ZnHgSe2 (Cmmm) by Stillinger-Weber (force field) -> G_VRH 19.60 GPa, E_VRH 53.03 GPa, Γ-point frequency of the computational cell's topmost phonon branch 345.6 cm^-1, E_mix (ref. HgSe and ZnSe, both P42/mnm) 8.952 meV/atom, νH 0.352, longitudinal sound velocity vl (polycrystalline) 3.676 km s⁻¹
cubic CdF2 by DFT-LDA -> G_VRH 36.61 GPa, E_VRH 100.3 GPa, elastic constant C11 204.7 GPa, elastic constant C12 90.53 GPa, elastic constant C44 26.98 GPa [experiment: shear modulus = 33 GPa, C11 = 184 GPa (fluorite, single crystal, 295 K), C12 = 68 GPa (fluorite, single crystal, 300 K, ultrasonic), C44 = 22 GPa (fluorite, single crystal, 295 K)]
ZrSnS3Se (C2/m) by PET-OMAD-S (machine-learned potential) -> G_VRH 23.80 GPa, E_VRH 59.05 GPa, νH 0.241, longitudinal sound velocity vl (polycrystalline) 3.923 km s⁻¹, polycrystalline transverse sound velocity 2.292 km s⁻¹, elastic Debye temperature θD 264.1 K
Cs3Au2I (Immm, orthorhombic) by DFT (PBEsol) -> G_VRH 4.37 GPa, E_VRH 11.41 GPa, νH 0.306, longitudinal sound velocity vl (polycrystalline) 1.732 km s⁻¹, polycrystalline transverse sound velocity 0.916 km s⁻¹